First-principles data

| Compound | Symmetry | Case | Functional | Result |
|---|---|---|---|---|
| Ta6Ru5Rh | - | (100) film, ~12 Å thick ({110} of the parent tetragonal lattice), outermost Ru replaced by Mn | DFT (PBEsol) | density of states within about 0.2 eV of the Fermi energy 1.037 states/eV per atom; DOS spin polarization near E_F -9.96 %; largest atomic spin magnetic moment 3.184 μ_B |
| Nb3MoNi2Cu2 | P4mm, #99 | - | DFT (PBEsol) | average volume per atom 14.2 Å³/atom |
| NbW8 | I4/mmm, #139 | - | PET-OMat-S (machine-learned potential) | compression modulus 279 GPa |
| CuFeCl3Br | P1 | neutral Br vacancy, 24-atom cell, from the pure elements | MACE-MPA-0 (machine-learned potential) | defect formation energy 1.43 eV |